Task: estimate the GGA-PBEsol result for a neutral Nb-on-Ta antisite in TaNbW6 in P4/mmm (32-atom cell, from the pure elements).
Answer: E_form 0.09 eV

Q: What does r2SCAN meta-GGA give for In₃Te₄ in R3̄m?
A: The density of electronic states g(E) within roughly 0.4 eV on either side of the Fermi level is 0.204 states/eV per atom.

Q: What does DFT-LDA give for K4Ba4Hg4Bi3Sb in P-43m (remark: doubtful: it includes the strain energy of another functional's geometry)?
A: The ΔE_f is -0.64 eV/atom.

Q: What does TM give for Ni-site Ag in NiTa in P6₃/mmc (site fraction 1/18) (remark: doubtful: it includes the strain energy of another functional's geometry)?
A: The ΔE_sub is 1.75 eV.